formula & space group & case & functional & result \\
\hline
rhombohedral lithium niobite & R3m & (11-20) surface, 10.1 Å slab & DFT-HSE06 & E_vac − E_CBM 2.37 eV \\
monoclinic Ba4Au5Ge3 & Cm & neutral Au vacancy defect (next to 3 Ge), supercell of 36 atoms & DFT-HSE06 & mean density of states in a window of roughly ±0.4 eV centred on E_F 0.314 states/eV per atom \\